First-principles data

1. BaCuO2(O2) (space group P-1), (001) surface: r2SCAN+U surface energy σ 0.33 J/m^2
2. ScMgB₄(10-13) surface (space group P6/mmm): DFT (r2SCAN) surface energy σ 2.34 J/m^2
3. TaReB(001) surface (space group Pmma): DFT (r2SCAN) surface energy σ 3.56 J/m^2
4. Na₂MgSiS₄(110) surface (space group I-42m): r2SCAN+rVV10 (remark: may be polar) surface energy σ 1.20 J/m^2